Simulation summary

Sr₂AgBi₂ in No. 12; r2SCAN+rVV10; average Bader charge of Sr: 1.37 e; average Bader charge of Ag: -0.42 e; average Bader charge of Bi: -1.16 e
SnIrTe₄ in No. 12; r2SCAN+rVV10; average Bader charge of Sn: 0.73 e; average Bader charge of Ir: -0.33 e; average Bader charge of Te: -0.10 e